Calculated properties

[DFT-r2SCAN] amorphous InGaZnO4, Zn atom (bonded to 3 O; 3.51 Å from the defect) at an O vacancy (charge 0; the missing O was bonded to 2 In and 1 Zn; nearest metals Zn at 1.7 Å, In at 1.8 Å, In at 2.2 Å, Zn at 2.7 Å and Zn at 3.1 Å) (remark: such values missed their lab check; a learned potential made the glass): ⁶⁷Zn C_Q = 52.3 MHz, quadrupolar asymmetry = 0.25